First-principles data

According to r2SCAN+rVV10, a surface O atom (bonded to 2 Al, and to Al of the adsorbate; level with the adsorbate-free surface's top heavy atom) beside the adsorbed product of the step O-H* + AlMe2(OiPr) → O-AlMe(OiPr)* + CH4 on hydroxylated α-Al2O3(0001), with 15.3 bridging OH per nm² (coverage 0.73 per nm²) (remark: the product may have lower forms) has a min. O-Al bond distance of 1.79 angstrom, a longest O-Al bond distance of 1.87 angstrom and a bond length between surface O and adsorbate Al of 1.75 angstrom.